| Crystal | System | Functional | Remark | Stable charge with the Fermi level at the VBM of Al0.25Ga0.75N [e] | Stable charge with the Fermi level at the CBM of Al0.25Ga0.75N [e] |
|---|---|---|---|---|---|
| an N vacancy near the interface of SiO2 on the polar faces of Al0.25Ga0.75N | 5.8 Å into the Al0.25Ga0.75N from interface 2, the N face, (000-1), of Al0.25Ga0.75N against SiO2, at a site bonded to 2 Al + 2 Ga | HISS | one site in one model; shallow levels aren't counted; includes a wider rearrangement of the stack | 3 | -1 |
| vacant N site near the boundary between Al2O3 and Al0.25Ga0.75N(0001) | 6.1 Å into the Al0.25Ga0.75N from interface 2 (N-face (000-1) Al0.25Ga0.75N against Al2O3), site bonded to 4 Ga | TASK | one site in one model; shallow levels aren't counted | 3 | -1 |